Computed values

We ran DFT (LDA) on a bilayer of α-In2Se3 (fourfold side up) on α-In2Se3 (fourfold side down) in AbBcA AcBbA stacking (+1% in-plane biaxial strain, sites labeled bottom to top, uppercase for anions and lowercase for cations) (remark: not checked against measurements) and found that its E − E(AbBcA BaCcB) is 109.12 meV per unit cell and its interlayer distance between facing atomic planes is 3.724 Å.